antiferrodistortive SrTiO3, Sc at the Ti position paired with Na at the Sr position, charge -1, spin 1/2, about C1 symmetry, nucleus: Sr with 12 O at 2.63 to 2.88 Å, 2.87 Å from the atom with the most spin by DFT-HSE06 (remark: this charge is never the stable one; some of the distortion may be the host's own; the isotropic part lacks core polarization) => ⁸⁷Sr hyperfine principal value A1 (ordered by increasing magnitude) 2.65 MHz, ⁸⁷Sr principal hyperfine coupling constant of intermediate magnitude 3.16 MHz, largest-magnitude principal value of the ⁸⁷Sr hyperfine tensor 3.31 MHz
hexagonal La2O3, O vacancy paired with Sr at the La position, charge 0, spin 1/2, on the O site with 6 La at a mean 2.73 Å, about Cs symmetry, nucleus: Sr with 6 O at 2.38 to 2.87 Å, part of the defect, 5.65 Å from the atom with the most spin by DFT-HSE06 (remark: the isotropic part lacks core polarization) => ⁸⁷Sr hyperfine principal value A1 (ordered by increasing magnitude) -17.2 MHz, ⁸⁷Sr principal hyperfine coupling constant of intermediate magnitude -17.3 MHz, largest-magnitude principal value of the ⁸⁷Sr hyperfine tensor -26.1 MHz